Calculated properties

Formula  Symmetry  System  Functional  Remark  Work function [eV]
InPt₈  I4/mmm  (001) face, 5.9 Å film  PBEsol  -  5.56
W₂B₃  Imm2  (100) face, 4.5 Å film  HSE06  doubtful  5.05
AlCo₃Zr₂  P6₃/mmc  (101̄0) face, 8.7 Å film  r²SCAN  -  3.80
Mn₃CrV₄  P4/mmm  (110) face, 4.0 Å film  PBEsol  -  4.69
AgSb3  R-3m  (11-20) surface, 12.6 Å film  rMS-RPBEl  -  4.29
MnPdGa2  P4/mmm  (110) surface, 3.9 Å film  r²SCAN  -  4.57
Sc4ZrAg5  P4/mmm  (110) surface, 9.5 Å film  PBEsol  -  3.69
PdMoTiZr  F4̄3m  (110) face, 6.8 Å film  mBEEF  -  4.31
ZnPtZr₄  C2/m  (100) face, 5.4 Å film  PBEsol  -  3.76
Ag₃Y₂Ba  -  (110) film, about 8 Å thick (on the ordered crystal's own axes)  PBEsol  -  2.91
LaZnAsN  P63mc  (11-20) surface, 6.0 Å film  PBEsol  -  4.15
AlHf₄C₂Se  P6̄m2  (112̄0) face, 6.6 Å film  r²SCAN  -  3.46
Sc3GeS2  P-3m1  (11-20) surface, 5.6 Å film  LDA  -  3.85
Au₃LaSr  Cmcm  (001) face, 9.1 Å film  r²SCAN  -  3.15
NiRh₄  I4/mmm  (101) face, 7.9 Å film  HSE06  -  4.41
Al₃Ni₃PtCo  P4mm  (110) face, 6.0 Å film  HSE06  -  4.93